Within r2SCAN, CoRuGeSi in No. 31 is found to have a calculated bandgap of 0.00 eV.